We ran r²SCAN-D4/SMD//B3LYP-D4 on the aqueous cleavage of the Si-P bond of Si(OH)3-PH2 (a cluster model of phosphorus-doped silicon) by F⁻ (with 3 extra explicit water molecules and 1 M etchant, via an associative route) (remark: this method missed its lab check) and found that its Gibbs energy barrier at 25 °C (largest rise from the reactants or any minimum reached first) is 32.9 kJ/mol and its log10 of the Eyring rate per bond in s⁻¹ (25 °C, 1 mol/L of etchant) is 7.0.
When the aqueous-phase Si–N bond cleavage of Si(OSiH3)(NH2)2–NHSiH3 (silicon oxynitride cluster) by OH⁻ in the presence of N(CH3)4⁺ (3 additional explicit water molecules, 1 M preassociated etchant, alternative associative pathway, not the lowest path found) is calculated with ωB97M-V/C-PCM//B3LYP-D4 (remark: this method missed its lab check; ωB97M-V's Si-N barriers are far below those from measured etch rates), the Gibbs energy barrier at 25 °C (largest rise from the reactants or any minimum reached first) is 62.5 kJ/mol.
When the aqueous cleavage of the Si-O bond of Si(OSiH3)(OH)2-OSiH3 (a cluster model of SiO2) by H3PO4 (no further explicit waters, etchant at 1 mol/L, an alternative to the lowest path found, associative path) is calculated with r²SCAN-D4/SMD//B3LYP-D4 (remark: this method missed its lab check), the Gibbs energy barrier at 25 °C (largest rise from the reactants or any minimum reached first) is 75.7 kJ/mol.
When the aqueous reaction of water with the Sc2O3 model cluster ScF2(H2O)-OSc(OH)2(H2O) that breaks the Sc–O bond (extra explicit H2O: 3, medium: pure water, reaction: hydrolysis) is calculated with ωB97M-V/SMD//B3LYP-D4 (remark: this method missed its lab check; the metal has fewer neighbors than in many solids, so may react far more easily than its film; the metal may hold too few waters; ωB97M-V's barriers on metals are below measured ones; forms with a further bridge, which can be much lower, were left out), the Gibbs energy barrier at 25 °C (largest rise from the reactants or any minimum reached first) is 50.6 kJ/mol and the log10 of the Eyring rate per bond in s⁻¹ (25 °C, in pure water) is 3.9.